Simulation summary

[LAK] InAl3N4 (Cm), +1.5% uniaxial strain along [010]: electron effective mass = 0.27 m_e
[GGA-PBE] cubic Rb3PBr6 (Fm-3m, cubic): electron effective mass = 0.51 m_e
[PBEsol+D3(BJ)] rhombohedral Mg2PI (R3m, rhombohedral): electron effective mass = 0.18 m_e
[GGA-PBE] monoclinic GeSi5N8 (Pm, monoclinic), (001) in-plane biaxial strain of +1.5%: electron effective mass = 0.46 m_e
[GGA-PBE] antifluorite potassium monoxide: electron effective mass = 0.39 m_e
[GGA-PBE] ZrSn2S5Se, 2D slab, same cell size and shape as Sn2GeS5Se (remark: doubtful): electron effective mass = 0.37 m_e
[r²SCAN] monoclinic Sn3GeSi2N8 (Pm, monoclinic), external pressure of 2 GPa: electron effective mass = 0.27 m_e
[PBE+D3(BJ)] monoclinic Mo4S4SeTe3 (Cm, monoclinic): electron effective mass = 0.65 m_e
[revPBE] MgCd3Se4 (Amm2), +3% uniaxial strain along [100], other dimensions held: electron effective mass = 0.09 m_e
[GLLB-SC] hexagonal ZrSiC2 (P6_3mc, hexagonal), (0001) in-plane biaxial strain of +0.75%: electron effective mass = 0.58 m_e
[DFT-LDA] alpha-molybdenum(IV) telluride, under biaxial strain of +1.5% in the (0001) plane, other dimensions fixed: electron effective mass = 0.54 m_e
[r2SCAN+rVV10] monoclinic GeSiO4 (C2, monoclinic), external pressure of 4 GPa: electron effective mass = 0.52 m_e
[GGA-PBEsol] Hf2Pt2Se3S5, 2D slab, +0.75% in-plane biaxial strain: electron effective mass = 0.69 m_e
[PBE+D3(BJ)] bulk Janus 3R-MoSSe, under biaxial strain of +2% in the (0001) plane, other dimensions fixed (remark: doubtful): electron effective mass = 0.70 m_e
[revTPSS] trigonal MgZn2O3 (P3m1, trigonal): electron effective mass = 0.19 m_e
[GGA-PBE] cubic MnRh2O4 (Fd-3m, cubic), under +4.5% shear between [001] and [110] (remark: doubtful): electron effective mass = 0.67 m_e